DFT results

CaIrCuSi2 (space group I-4m2) was studied in r2SCAN, where its resistivity from phonons at 300 K (in the basal plane) equals 13.16 μΩ cm, its resistivity from phonons at 300 K (along c) equals 15.84 μΩ cm, its electron-phonon coupling constant λ equals 0.320 and its electrons' mean free path at 300 K equals 9.733 nm. Within r2SCAN, rhombohedral Cd₂Hg₃Se₅ (space group R3m, No. 160) (remark: doubtful: two programs disagree under PBEsol) is found to have a lattice thermal conductivity along the c axis at 300 K of 0.610 W/(m K). LuCu2In (space group Fm-3m) (on the lattice of LuAu2In) was studied in LDA, where its theoretical band gap equals 0.00 eV. trigonal InAl₂P₂Sb (space group P3m1, No. 156) was studied in vdW-DF2, where its volume equals 26.9 Å³ per atom. Ca2Y4SO7 (space group R3m) was studied in r2SCAN+D3(BJ)-ATM (remark: without LO-TO splitting), where its top optical phonon equals 532 cm⁻¹. Within PBEsol, rhombohedral CaAl₂TiO₆ (space group R3, No. 146) is found to have a volume of 9.8 Å³ per atom. Within vdW-DF2, InGeSbI6 (space group P312) is found to have an energy of formation of -0.89 eV per atom. Within SevenNet-0 (machine-learned potential), Na2ZnO2 (space group R-3m) (on the lattice of Na2NiO2) is found to have a lowest optical phonon at the zone centre (negative if imaginary) of 78.19 cm⁻¹. Within PBEsol, CaPbF6 (space group Fm-3m) (at 8 GPa) is found to have a theoretical smallest direct gap of 4.361 eV. BaAg2SnO4 (space group I222) was studied in PBEsol, where its elastic Debye temperature equals 230.5 K. Within SOGGA, rhombohedral ScGaAl₂N₄ (space group R3m, No. 160) (biaxially strained by +2.25% in the (0001) plane) is found to have an energy relative to the unstrained cell of 13.41 meV/atom and a mean in-plane stress, positive in tension of 8.118 GPa. Within PET-OMat-S (machine-learned potential), trigonal Zn₄SeTe₃ (space group P3m1, No. 156) is found to have a bulk modulus of 45 GPa.